Computed values

formula & space group & functional & remark & formation energy per atom [eV per atom] \\
\hline
rhombohedral HgZn$_3$Se$_2$Te$_2$ & R3m & SCAN+rVV10 & doubtful: it includes the strain energy of another functional's geometry & -0.44 \\
orthorhombic Mg$_3$ZnSe$_4$ & Amm2 & optB86b-vdW & doubtful: it includes the strain energy of another functional's geometry & -1.12 \\
tetragonal AuInPd$_2$ & P4/mmm & MS2 & - & -0.41 \\
hexagonal BaLaGa$_4$ & P6/mmm & PET-OMat-S (machine-learned potential) & - & -0.58 \\
tetragonal VRuPt$_2$ & P4/mmm & MS0 & doubtful: it includes the strain energy of another functional's geometry & -0.55 \\
hexagonal BaAlSn & P$\bar{6}$m2 & HSE & - & -0.53 \\
CaCdAsH & P63mc & GGA-PBEsol & - & -0.59 \\
orthorhombic SrCaN$_{12}$ & F222 & SG4 & - & -0.20 \\
cubic BaY$_2$O$_4$ & Fd$\bar{3}$m & GAM & - & -2.91 \\
Hg3Te2Cl2 & I213 & WC & doubtful: it includes the strain energy of another functional's geometry & -0.42 \\
ZrMoS4 & Pm & optB88-vdW & - & -1.24 \\
triclinic MgAs$_4$O$_8$ & P$\bar{1}$ & PBEsol+D3(BJ) & doubtful: it includes the strain energy of another functional's geometry & -1.36 \\
hexagonal Mn$_3$SnGe$_2$ & P6/mmm & SevenNet-l3i5 (machine-learned potential) & - & -0.11 \\
monoclinic Li$_5$CuO$_4$ & C2/m & r²SCAN & - & -1.72 \\
orthorhombic Cu$_2$HgPbS$_2$Te$_2$ & Fmm2 & MS-PBEl & doubtful: it includes the strain energy of another functional's geometry & -0.08 \\
tetragonal Cd$_2$SnSiBi$_4$ & I$\bar{4}$ & r²SCAN & - & 0.13 \\